{"compound": "(0 1 0)-oriented TaNb₂Mo₃ surface", "space_group": "Amm2", "system": "film thickness 6.4 Å", "method": "WC", "remark": "doubtful: it includes the strain energy of another functional's geometry", "γ_surf [J/m2]": 3.52}
{"compound": "(1 1 0)-oriented In₂GeTe surface", "space_group": "I4̄2d", "system": "film thickness 9.0 Å", "method": "PET-OMat-S+D3(BJ) (machine-learned potential)", "γ_surf [J/m2]": 0.50}
{"compound": "(0 1 0)-oriented Zr₆C₅O surface", "space_group": "C2/m", "system": "film thickness 9.9 Å", "method": "r²SCAN", "γ_surf [J/m2]": 3.94}
{"compound": "(0 1 0)-oriented NiAu₅Cu₆ surface", "space_group": "Cmmm", "system": "film thickness 5.8 Å", "method": "HISS", "remark": "doubtful: it includes the strain energy of another functional's geometry", "γ_surf [J/m2]": 1.21}
{"compound": "(101̄0)-oriented RbAgF₂ surface", "space_group": "R3̄m", "system": "film thickness 3.5 Å", "method": "GGA-PBEsol", "γ_surf [J/m2]": 0.19}
{"compound": "(0 1 0)-oriented CrMoAs₂ surface", "space_group": "Pmc2₁", "system": "film thickness 12.5 Å", "method": "GGA-PBEsol", "γ_surf [J/m2]": 2.53}
{"compound": "Li2CaAg2P2", "space_group": "R-3m", "system": "(10-11) surface, 10.9 Å film", "method": "r²SCAN+SOC", "remark": "doubtful: it includes the strain energy of another functional's geometry", "γ_surf [J/m2]": 1.00}
{"compound": "(112̄0)-oriented Nb₄InC₂Bi surface", "space_group": "P6̄m2", "system": "film thickness 8.1 Å", "method": "MACE-MPA-0 (machine-learned potential)", "γ_surf [J/m2]": 1.64}
{"compound": "(0 1 0)-oriented RaSrCdSb₂ surface", "space_group": "Cmc2₁", "system": "film thickness 9.4 Å", "method": "HSE", "γ_surf [J/m2]": 0.50}
{"compound": "(0 1 0)-oriented K₂CuNbSe₄ surface", "space_group": "Fddd", "system": "film thickness 10.0 Å", "method": "PET-OMAD-S+D3(BJ) (machine-learned potential)", "γ_surf [J/m2]": 0.49}
{"compound": "(0 1 0)-oriented GaAl₄P₄As surface", "space_group": "Cm", "system": "film thickness 7.8 Å", "method": "HSE", "γ_surf [J/m2]": 0.91}
{"compound": "(0 1 0)-oriented Sc₂Mn₂Ga₂C surface", "space_group": "C2/m", "system": "film thickness 4.9 Å", "method": "GGA-PBEsol", "γ_surf [J/m2]": 2.13}
{"compound": "(1 1 0)-oriented SnTe₂ surface", "space_group": "Pa3̄", "system": "film thickness 10.6 Å", "method": "GGA-PBEsol", "γ_surf [J/m2]": 0.22}
{"compound": "(112̄0)-oriented YCuS₂ surface", "space_group": "P3m1", "system": "film thickness 7.7 Å", "method": "MS1", "remark": "doubtful: it includes the strain energy of another functional's geometry", "γ_surf [J/m2]": 0.63}
{"compound": "KSrSb", "space_group": "P63/mmc", "system": "(10-10) surface, 10.0 Å film", "method": "r²SCAN", "γ_surf [J/m2]": 0.91}
{"compound": "SnSeTe", "space_group": "Pnma", "system": "(110) surface, 7.8 Å film", "method": "r²SCAN", "remark": "doubtful: it includes the strain energy of another functional's geometry", "γ_surf [J/m2]": 0.23}